crystal	system	theory	remark	mean internuclear distance r of the bonds taking part in the stretch [Å]	k$_{∥}$ (Cartesian, interatomic, along the bond) [eV/Å²]	relative weight of the specified vibration in the band [%]
a-SiO$_{2}$ (4.1 OH/nm²)	band of the C-C stretch of CH3 bonded to C (mixed with the C-C stretch of CH2 bonded to C and Si; one mode per cell) at the reacting site after the step O-H* + Si(nPr)Cl3 → O-Si(nPr)Cl2* + HCl, cell area 1.5 nm²	r2SCAN+rVV10	one small patch, and a learned potential made the glass; the product may have lower forms	1.523	18.4	67